DFT results

crystal  symmetry  theory  result
Sc3Ir  Immm  DFT-r2SCAN  interband ε2 averaged over 800–2500 nm 24
Sc2NiIn8  P4/mmm  DFT-r2SCAN  C11 120 GPa; C12 41.8 GPa; C13 51.3 GPa; C33 115 GPa; C44 20.1 GPa; C66 30.2 GPa
SrTiSi2O7  C2  DFT-r2SCAN  calculated band-gap energy 3.33 eV
Ca2Rh2In3Sn  Cm  DFT-r2SCAN  E_f -0.65 eV/atom
HfTi3Se  Pnma  DFT-r2SCAN  Hf-5d N(EF) per eV per Hf atom 0.66; Ti-3d N(EF) per eV per Ti atom 0.95; Se-4p N(EF) per eV per Se atom 0.043
ScHfNiPt  F-43m  DFT-r2SCAN  Im ε_inter at ħω = 3 eV 8.1; Im ε_inter at ħω = 5 eV 9.3
Ce2Te4O11  C2/c  r²SCAN+U  C44 35.1 GPa; C55 38.4 GPa; C66 39.6 GPa; C15 -16.5 GPa; C25 -11.1 GPa; C35 -18.6 GPa
Sr3V2O8  R-3m  DFT-r2SCAN  in-plane (ab) hole effective mass 2.9 m_e; hole effective mass along the c axis 3.0 m_e
Ag6MgMo10O33  P1  r²SCAN+U  energy above the ground-state hull 51 meV per atom; volumetric mass density 5.25 g/cm3
Co2Si(P2O7)2  C2/c  r²SCAN+U shifted to the HSE06 gap  n at 589 nm along the indicatrix axis 15° from the crystallographic c axis 1.62; principal refractive index at 589 nm (28° from a) 1.64; refractive index for 589 nm light polarised parallel to the b-axis 1.65
NaB3H8  Pmn21  r²SCAN+rVV10  shortest B–H distance 1.20 Å; shortest Na–H distance 2.28 Å
ThPaNi2As2  P-3m1  DFT-r2SCAN  occupation n_4p per As atom 3.6; barycentre of the filled part of the As 4p band referenced to the Fermi energy -4.08 eV